First-principles data

* LuHBrI (P3m1): optPBE-vdW hole eff. mass (directional harmonic avg.) 1.375 m₀
* monoclinic C6H6S6 (P2_1/c), at p = 4.5 GPa: rVV10 (remark: doubtful) hole eff. mass (directional harmonic avg.) 2.032 m₀
* monoclinic Cu3Al2GaSe6 (C2): rVV10 (remark: doubtful: the cells may differ in a second way, such as a distortion that only some of them made, so their differences needn't come from the stated change) hole eff. mass (directional harmonic avg.) 0.425 m₀
* rhombohedral Pb2Hf7O16 (R-3), shear strain of +3.6% between the [1-100] and [0001] directions: r2SCAN (remark: doubtful) hole eff. mass (directional harmonic avg.) 1.065 m₀
* trigonal YGeTaO6 (P-31m): PBEsol (remark: doubtful) hole eff. mass (directional harmonic avg.) 3.900 m₀
* orthorhombic LiSb3O4Br2 (Amm2), (100) plane strained biaxially by -1%: r2SCAN hole eff. mass (directional harmonic avg.) 0.833 m₀, E(ε) − E(0) 1.495 meV per atom, mean in-plane stress σ∥ (positive = tensile) -1.392 GPa
* NaCu2VS4 (P-42m), -1.2% uniaxial strain along [110]: HSE06 (remark: doubtful) hole eff. mass (directional harmonic avg.) 0.754 m₀
* monoclinic C2H9N4O4P (Cc), at p = 3 GPa: r2SCAN+D4 (remark: doubtful) hole eff. mass (directional harmonic avg.) 4.230 m₀
* tetragonal Tl2CdPbS4 (I-42m): PBEsol hole eff. mass (directional harmonic avg.) 0.564 m₀
* monoclinic NaAuCl4 (C2/c): PBEsol (remark: doubtful) hole eff. mass (directional harmonic avg.) 2.633 m₀
* trigonal CdZnSe2 (P3m1): SCAN hole eff. mass (directional harmonic avg.) 0.308 m₀
* Sb4TeSe3Br4 (P3m1): LDA hole eff. mass (directional harmonic avg.) 0.491 m₀
* orthorhombic YAuOS (Cmme), (001) plane strained biaxially by -1%: PBEsol (remark: doubtful: the gap is so narrow that the bands may be inverted) hole eff. mass (directional harmonic avg.) 0.261 m₀
* oxammite (C2H10N2O5), at p = 4 GPa: r2SCAN+D3(BJ) (remark: doubtful: two programs disagree under rVV10) hole eff. mass (directional harmonic avg.) 4.451 m₀
* monoclinic Ga2AlB2As5 (Cm), (010) biaxial strain, ε∥ = +1%, ε⊥ = 0: r2SCAN hole eff. mass (directional harmonic avg.) 0.201 m₀, E(ε) − E(0) 2.831 meV per atom, mean in-plane stress σ∥ (positive = tensile) 2.347 GPa
* orthorhombic Li3PSe4 (Pmn2_1), (010) plane strained biaxially by -0.8%: PBEsol (remark: doubtful) hole eff. mass (directional harmonic avg.) 1.245 m₀
* monoclinic Hf2PtS2Se4 (Cm), +1% axial strain in the [001] direction: rev-vdW-DF2 hole eff. mass (directional harmonic avg.) 0.402 m₀, E(ε) − E(0) 0.118 meV per atom, tension-positive uniaxial stress 0.210 GPa
* 6H-ZnS (P6_3mc): GLLB-SC hole eff. mass (directional harmonic avg.) 0.447 m₀ [observed: ZnS (phase not stated): hole mass = 0.58 m_e (300 K, zincblende and wurtzite not distinguished)]
* triclinic Cd4Se2STe (P1), P1 ordering, 80% unlike pairs: PBEsol (remark: doubtful: it relaxed to a cell whose proportions differ from the given one's by over 8%) hole eff. mass (directional harmonic avg.) 0.188 m₀, ΔE relative to the Cm configuration -6.304 meV per atom
* triclinic C4H5N3O2 (P1), at p = 6 GPa: PBEsol+D3(BJ) hole eff. mass (directional harmonic avg.) 1.339 m₀
* rhombohedral CaPbF6 (R-3): r2SCAN (remark: doubtful) hole eff. mass (directional harmonic avg.) 7.545 m₀
* cubic SiC2N4 (Pn-3m), (001) biaxial strain, ε∥ = +3%, ε⊥ = 0: WC (remark: doubtful) hole eff. mass (directional harmonic avg.) 0.886 m₀
* Pb2SnTiO6 (Fm-3m), +0.75% biaxial strain in the (001) plane: PBEsol hole eff. mass (directional harmonic avg.) 0.503 m₀, E(ε) − E(0) 1.233 meV per atom, mean in-plane stress σ∥ (positive = tensile) 2.323 GPa
* rhombohedral Zn3InAlSe6 (R3): r2SCAN hole eff. mass (directional harmonic avg.) 0.520 m₀, median energy of optical excitations 5.768 eV
* rhombohedral Cu3AuS2 (R32): LDA hole eff. mass (directional harmonic avg.) 1.112 m₀
* Ca3HfTiO7 (I4mm): PBEsol+U hole eff. mass (directional harmonic avg.) 1.317 m₀
* monoclinic CsGaSe3 (Cc), shear strain of +3% between the [100] and [010] directions: AK13 hole eff. mass (directional harmonic avg.) 3.326 m₀
* Al4AsSb3 (Pc): PBEsol hole eff. mass (directional harmonic avg.) 0.192 m₀, ΔE relative to the I-42m configuration 3.893 meV per atom
* HfS3 (P21/m): rev-vdW-DF2 hole eff. mass (directional harmonic avg.) 0.663 m₀
* CO2 phase I: HSEsol (remark: doubtful) hole eff. mass (directional harmonic avg.) 5.106 m₀
* monoclinic C2H6Zn (P2_1/c), at p = 2 GPa: r2SCAN+D3(BJ) (remark: doubtful) hole eff. mass (directional harmonic avg.) 1.810 m₀
* monoclinic SnGeSeTe (P2_1/m): r2SCAN+rVV10 hole eff. mass (directional harmonic avg.) 0.263 m₀